Q: What does HSE06 give for substitutional boron on the phosphorus site in zinc-blende indium monophosphide (#216) (in the q = -2 charge state)?
A: The radial distance R of the 4 nearest In atoms from B is 2.26 Å and the longitudinal force constant ΦL(B–In) for the 4 In atoms nearest to B is 7.4 eV/Å².